Crystal  Space group  Theory  Result
Cl6I2Na3U  C2/m  r²SCAN+U  hole effective mass at 13° from the normal to the bc plane 11 mₑ; b-axis hole mass m_h,b 20 mₑ; m_h* (13° from c) 40 mₑ
olivine GeMn2S4  -  r2SCAN  b-axis hole mass m_h,b 0.46 mₑ; hole effective mass along the c axis 1.6 mₑ